r2SCAN run on ThOsH6 (R-3m, no. 166), +2% biaxial strain in the (10-10) plane (remark: without LO-TO splitting) finished: top zone-centre optical mode = 2105 cm^-1
r2SCAN run on BaPt3Ag2 (P6/mmm, no. 191) (remark: without LO-TO splitting) finished: top zone-centre optical mode = 205 cm^-1